Computed values

Compound; Symmetry; Case; Theory; Remark; Work function [eV]
MgPtIn; -; (100) film, about 14 Å thick; DFT (PBEsol); -; 3.99
orthorhombic SnWS3Se(110) surface; Imm2, #44; 15.3 Å thick; DFT (LDA); -; 5.60
cubic SnPdScLi(110) surface; F-43m, #216; 4.6 Å thick; DFT (PBEsol); -; 3.11
Nb3Rh; Fm-3m; (110) surface, 6.8 Å film; DFT (r2SCAN); -; 4.50
SnBiSe3; P21/m; (010) surface, 6.0 Å film; r2SCAN+D3(BJ)+SOC; -; 5.02
tetragonal Pd8Cr(110) surface; I4/mmm, #139; 11.6 Å thick; DFT (PBEsol); not the ground state; 5.09
Ru3Ta; -; (0001) film, ~9 Å thick, outermost Ru replaced by Co; v2-sregTM; doubtful; 4.63
monoclinic Pd6Pt2Nb(001) surface; C2/m, #12; 11.8 Å thick; DFT (r2SCAN); -; 4.94
rhombohedral In2Mg2Ca2Ba(11-20) surface; R-3m, #166; 7.6 Å thick; DFT (PBEsol); -; 3.27
Ti3Mo2Pt; Cmmm; (010) surface, 6.6 Å film; DFT (PBEsol); -; 4.42
InSrN; -; (100) film, ca. 10 Å thick, in the ordered crystal's own setting, outermost In sites occupied by Li; rev-vdW-DF2; -; 2.57
monoclinic tantalum triselenide; P21/m, #11; sheet, 1L; DFT (LDA); -; 5.24
LaNi2SnP; P4/nmm; (100) surface, 8.5 Å film; vdW-DF-cx; -; 3.71
RuIr2Co2; -; (0001) film, about 10 Å thick (on the ordered crystal's own axes), with Rh for the outermost Ir; DFT (PBEsol); -; 5.23
hexagonal CaSrGe(10-10) surface; P-62m, #189; 20.8 Å thick; DFT (r2SCAN); doubtful; 2.15
tetragonal BiCu3Ba2O6(101) surface; P4/mmm, #123; 7.3 Å thick; hybrid DFT (HSE06); -; 3.54
Ta2NbSi2; P4/mbm; (100) surface, 10.0 Å film; DFT (r2SCAN); -; 4.50
SnInSe3; -; neutral Sn vacancy defect in a sheet, periodic cell with 30 atoms; DFT (r2SCAN); -; 5.95
Fe5C2; C2/c; (001) surface, 4.9 Å film; DFT (PBEsol); -; 4.54
orthorhombic AuPt(100) surface; Cmmm, #65; 9.7 Å thick; DFT (LDA); -; 5.17
RhSb; Pnma; (001) surface, 15.8 Å film; DFT (PBEsol); -; 4.63
trigonal AuPdSb2(10-10) surface; P-3m1, #164; 7.4 Å thick; MS-B86bl; -; 4.64
CoTeS; P3m1; sheet, 1 layer; rVV10; doubtful; 4.53
FeCoPt; I4mm; (100) surface, 4.0 Å film; hybrid DFT (HSE06); doubtful; 4.34
NiBaO2; -; (100) film, ~14 Å thick, outermost O replaced by Se; DFT (PBEsol); -; 3.73
monoclinic RhV4(001) surface; C2/m, #12; 13.1 Å thick; DFT (PBEsol); -; 3.97
TaCuZn2; P4/mmm; (110) surface, 7.9 Å film; DFT (PBEsol); -; 4.42
AgSO4; I-4; (100) surface, 5.9 Å film; DFT (r2SCAN); -; 7.53
tetragonal CuAg4La5(101) surface; P4/mmm, #123; 10.8 Å thick; DFT (r2SCAN); -; 3.15
orthorhombic Mo2TaTi(010) surface; Cmcm, #63; 8.9 Å thick; DFT (PBEsol); -; 4.64
Y4CoAg; C2/c; (100) surface, 4.1 Å film; vdW-DF-C09; -; 2.08
InCuAuHf; -; (110) film, ~9 Å thick, outermost Cu replaced by Ag; DFT (r2SCAN); -; 4.66